Bi2VSbO8 (I-4, #82); PBEsol; hole eff. mass (directional harmonic avg.) 1.219 mₑ; highest Gamma-point phonon wavenumber of the calculated cell 773.6 cm^-1
BeCdO2 (Pmn2_1, #31); M06-SX; average volume per atom 10.2 A^3/atom
BaO2 (Cmcm, #63); HSE06+BSE; binding energy Eb of the lowest-energy direct exciton 1.756 eV; refractive index n at 589 nm with electron-hole interaction 1.892; vs experiment: BaO2 (I4/mmm): refractive index = 1.775 (at 589 nm, middle principal value)
Fr2TiCl6 (Fm-3m, #225); r²SCAN; average volume per atom 32.3 A^3/atom